Q: What does RPBE give for tantalum substituted on the Cu sublattice at the symmetric (101)[010] tilt grain boundary in θ-CuAl2 (1.08 solute atoms/nm²) (remark: not checked against measurements; a lower structure of the clean boundary exists)?
A: The lowest segregation energy relative to the same kind of site in bulk CuAl2 (negative if bound) is -0.41 eV.